Computed values

Within HSE06 on r2SCAN geometries, an In atom (bonded to 4 O and 1 H; to 5 O without the defect; 1.84 Å from the defect) at an O vacancy holding two H (charge 0; as two H on metals; the missing O was bonded to 2 In, 1 Ga and 1 Zn; nearest metals In at 2.1 Å, Zn at 2.2 Å, Ga at 2.3 Å, In at 2.6 Å and Zn at 3.0 Å) in amorphous InGaZnO4 (remark: such values missed their lab check, which had only other elements; a learned potential made the glass) is found to have a quadrupole coupling C_Q of ¹¹⁵In of -270 MHz.